Calculated properties

compound	symmetry	case	method	remark	result
HfZrVN3	Imm2	+1% biaxial strain in the (001) plane	PBEsol	-	lattice parameter along the a axis 3.148 Å; cell length b 4.477 Å; c 9.245 Å; crystallographic density Dx 9.246 g cm⁻³; mean NN distance 2.176 Å; shortest N–neighbor distance in the first coordination shell 2.164 Å
LaAgCu	P-6m2	-	revPBE	-	density of states within about 0.2 eV of the Fermi energy 0.715 states/eV per atom; average band velocity magnitude at EF 4.789 10⁵ m/s
BiSb3Se3Te3	-	2D form, isotropic in-plane strain of +2.4%	GLLB-SC	-	computed electronic band gap 0.92 eV
Ba4PbSn5O15	P4/mmm	[100]–[001] shear strain: +4.5%	PBE	-	computed electronic band gap 0.64 eV
CoNi4Si10	R-3m	-2.25% uniaxial strain along [0001], other dimensions held	PBEsol	-	density of states within about 0.4 eV of the Fermi energy 0.222 states/eV per atom; strain energy per atom 6.528 meV atom⁻¹; uniaxial tensile stress (negative in compression) -7.428 GPa
TaNbO5	P2/m	(001) biaxial strain, ε = +1.5%	PBEsol	-	lattice parameter along the a axis 6.898 Å; cell length b 3.913 Å; c 7.632 Å; crystallographic density Dx 6.000 g cm⁻³; mean NN distance 1.934 Å; shortest O–neighbor distance in the first coordination shell 1.881 Å
Pb2ZrHfO6	Fm-3m	-	SevenNet-0 (machine-learned potential)	-	frequency of the lowest Γ-point optical mode (negative values denote imaginary frequencies) -175.2 cm^-1
Hf2ZrTiN4	Cmmm	at 2 gigapascals	PBEsol	-	cell volume per atom 10.9 A^3/atom
Al3AgSn	Cm	at 10 GPa	PBE	-	density of states within about 0.2 eV of the Fermi energy 0.362 states/eV per atom
GeZrO3	Pm-3m	-	SevenNet-l3i5 (machine-learned potential)	-	incompressibility 153 GPa
GaAlN2	P4/mmm	-	PBEsol	-	cell volume per atom 8.9 A^3/atom
CoPd2Ni3	Amm2	(001) biaxial strain, ε = -3.6%	PBE	doubtful	strain energy per atom 22.42 meV atom⁻¹